* hexagonal CuTi3Zr3Se2 in P-62m: PBEsol bulk modulus K 142 GPa
* monoclinic YLuO3 in P21/m: PBEsol bulk modulus K 82 GPa
* tetragonal NiRu2Hf3 in P4/mmm: HSE06 bulk modulus K 191 GPa
* orthorhombic CuRh2W in Pmmm: PBEsol bulk modulus K 276 GPa
* tetragonal ZnRhIrTa in I-4m2: SevenNet-l3i5 (machine-learned potential) bulk modulus K 229 GPa
* orthorhombic Lu2S2Te in Immm: PBEsol bulk modulus K 51 GPa
* tetragonal CuPd2Mg3 in P4/mmm: PET-OMAD-S (machine-learned potential) bulk modulus K 87 GPa
* monoclinic Cd5ZnMgO7 in Cm: MACE-MPA-0 (machine-learned potential) bulk modulus K 99 GPa
* Ru6Zn2SiGe3 in I4mm: MACE-MPA-0 (machine-learned potential) bulk modulus K 203 GPa
* AuBiW2O8 in P-1: PBEsol bulk modulus K 94 GPa
* tetragonal ordered BaSr0.5Ca0.5Sb in P-4m2: optB88-vdW bulk modulus K 27 GPa
* trigonal BiInCsH in P3m1: PBEsol bulk modulus K 20 GPa